## triclinic BaSr2CrF8 (barium strontium chromium fluoride) in P-1
PBEsol results
volume per atom: 16.3 Å³ per atom

## tetragonal C4 Hf1 N1 Zr4 in I4/mmm, (1 1 0)-oriented surface, t_film = 4.6 Å
HSEsol results
workfunction: 2.73 eV

## monoclinic ordered CdS0.4Se0.6 in C2, (1 0 0)-oriented surface, t_film = 18.9 Å
HSE06 results
electron affinity: 4.82 eV

## tetragonal As1 Mg1 Na1 O4 in I-4
HSE06 results
calculated largest energy gap near the Fermi level: 5.839 eV
calculated energy gap between occupied and unoccupied states: 5.839 eV

## tetragonal Ag1 In1 Se4 Si1 in I-4
PET-OMat-S+D3(BJ) (machine-learned potential) results
G_Hill: 19.49 GPa
E_Hill: 49.62 GPa
C11: 52.37 GPa
C12: 30.23 GPa
C13: 28.20 GPa
C33: 49.86 GPa

## 6H-BaRuO3 in P6_3/mmc, H_{O} defect (site 1 of 2), substitution level 1/18
optB88-vdW results
D(E) averaged from about 0.4 eV below to about 0.4 eV above EF: 0.651 states/eV per atom

## Ta2GaC MAX phase, Zr_{Ta} defect, substitution level 1/16
r2SCAN+rVV10 results
D(E) averaged from about 0.4 eV below to about 0.4 eV above EF: 0.331 states/eV per atom

## rhombohedral Cr1 K1 Se1 Te1 in R3m
PBEsol+DMFT results
maximum long-time d-shell magnetic moment in the paramagnetic phase: 3.382 μ_B
max. instantaneous d moment: 3.571 μ_B

## hexagonal Ca2Au3Bi intermetallic in P6/mmm, Sr_{Ca} defect (next to 12 Au and 2 Ca), substitution level 1/12
r²SCAN results
unit cell dimension a: 9.677 Å
lattice constant c: 3.607 Å
average bond length at the dopant site (14 nearest neighbors): 3.389 Å
relative change in mean atomic volume: 1.004 %

## F3 H1 Mg1 Rb2, film with its surfaces parallel to the (100) planes, thickness ≈ 10 Å, indexed as {100} in the underlying tetragonal cell, Tl substituted for the outermost Rb
HSEsol results
calculated bandgap energy: 3.30 eV

## Mg3CdZnS3Se2 in Cm
PET-OMAD-S (machine-learned potential) results
ΔHf: -1.06 eV/atom

## Sc5ZrAu4 in P4/mmm, (110) surface, 9.4 Å film
SOGGA results
D(E) averaged from about 0.2 eV below to about 0.2 eV above EF: 1.004 states/eV per atom

## rhombohedral ordered HfGa0.5Al1.5 in R-3m, Al_{Ga}^× defect, relative to the pure elements, supercell of 24 atoms
TM results
remark: doubtful: it includes the strain energy of another functional's geometry
formation energy E_f: 0.17 eV

## hexagonal Ta4AuC3 (tantalum gold carbide) in P6_3/mmc, In_{Au} defect, with 16.7% indium
r2SCAN+SOC results
D(E) averaged from about 0.4 eV below to about 0.4 eV above EF: 0.355 states/eV per atom

## monoclinic In7 N1 P6 in Cm, Si_{In} defect (site 3 of 7), substitution level 1/21
PBEsol results
calculated energy gap between occupied and unoccupied states: 0.000 eV

## Sr2ZnTeO6 in C2/m, Sb substituting for Zn, 1 in 4
AM05 results
remark: doubtful: it includes the strain energy of another functional's geometry
substitutional energy: 1.97 eV

## CsNO2 in P3121, Ra substituting for Cs, 1 in 9
mTASK results
total spin moment per cell: 1 μ_B
largest on-site spin moment: 0.241 μ_B

## orthorhombic Ti3Ir intermetallic in Immm
PBEsol results
remark: without LO-TO splitting
highest phonon wavenumber at q = 0 (without LO–TO splitting): 301 1/cm

## D024 TiPt3 in P63/mmc, Cu substituting for Pt (site 2 of 2), 1 in 24
r²SCAN results
unit cell dimension a: 5.537 Å
lattice constant c: 9.038 Å
average bond length at the dopant site (12 nearest neighbors): 2.749 Å
relative change in mean atomic volume: -0.579 %

## monoclinic Ge3 Nb4 Si5 Ti4 in Pm, Va_{Ge}^× defect (site 2 of 3), cell size N_atoms = 32
r²SCAN results
average outward displacement of the defect's nearest neighbors: -0.082 Å
maximum displacement of a host atom from its unrelaxed position: 0.317 Å

## La2Pd2Ge (lanthanum palladium germanide), film with its surfaces parallel to the (100) planes, thickness ≈ 11 Å, indices referred to the ordered cell, Y substituted for the outermost La
PBEsol results
avg. NN distance rNN: 2.762 Å
z_max − z_min of the atomic positions: 9.840 Å
separation between a replacement atom and the closest atom in the rest of the thin film: 2.941 Å

## monoclinic As1 Ba2 Bi1 H2 Mg2 in P2_1/m
PET-OMAD-S (machine-learned potential) results
volume per atom: 23.8 Å³ per atom

## tetragonal HfCuGe2 (hafnium copper germanide) in P4/nmm, (1 0 1)-oriented surface, t_film = 10.4 Å
r²SCAN results
avg. NN distance rNN: 2.536 Å
film thickness (nucleus to nucleus): 9.777 Å
shortest interatomic distance: 2.314 Å

## rhombohedral Ca2LaRuO6 (calcium lanthanum ruthenium oxide) in R-3
B1WC results
calculated largest energy gap near the Fermi level: 2.078 eV
calculated energy gap between occupied and unoccupied states: 2.078 eV
largest on-site spin moment: 2.127 μ_B